Calculated properties

InGaZnO4 in the amorphous state, Zn atom (bonded to 4 O; 3.71 Å from the defect) at an O vacancy (charge 0; the missing O was bonded to 1 In and 3 Zn; nearest metals Zn at 1.6 Å, Zn at 1.8 Å, In at 1.9 Å, Zn at 2.5 Å and Ga at 3.3 Å) / r2SCAN (remark: such values missed their lab check; a learned potential made the glass) / ⁶⁷Zn quadrupolar coupling constant C_Q: 22.1 MHz / EFG tensor asymmetry: 0.41